Calculated properties

| Crystal | Case | Functional | Remark | Core-level Ir 4f7/2 binding energy (from the Fermi level, calibrated to one measured line) [eV] | Core-level Ir 4f7/2 binding-energy shift (relative to the substrate's own line) [eV] |
|---|---|---|---|---|---|
| bare Ir(111) | surface Ir atom (bonded to 9 Ir, and to Mo of the adsorbate; 0.1 Å above the adsorbate-free surface's top heavy atom) beside intact adsorbed MoO2Cl2, coverage 0.98 per nm² | PBEsol ΔSCF on r2SCAN+rVV10 geometries | its lab check passed, but had no case like this; partly dissociated, with a bond stretched by over 18%; at best metastable, as a reacted form is lower | 60.52 | -0.29 |